Simulation summary

compound & symmetry & case & method & hole conductivity effective mass (directional harmonic mean) [mₑ] & strain energy E$_s$ [meV/atom] & mean in-plane normal stress in the tension-positive convention [GPa] \\
\hline
MgPb$_3$S$_4$ & C2/m & +2% biaxial strain parallel to (001), zero out-of-plane strain & DFT-PBEsol & 0.236 & 7.721 & 2.539 \\